Computed values

When a surface Rh atom (bonded to 9 Rh, and to I and Ti of the adsorbate; 0.1 Å above the adsorbate-free surface's top heavy atom; one of 4 alike) beside intact adsorbed TiI4 on bare (111)-oriented rhodium surface (adsorbate coverage of 1.01 per nm²) is calculated with PBEsol ΔSCF on r2SCAN+rVV10 geometries (remark: its lab check passed, but had no case like this; partly dissociated, with a bond stretched by over 18%; at best metastable, as a reacted form is lower), the Rh 3d5/2 binding energy (referenced to the Fermi level, calibrated to one measured line) is 306.89 eV and the ΔBE(Rh 3d5/2) vs. the substrate peak is -0.33 eV.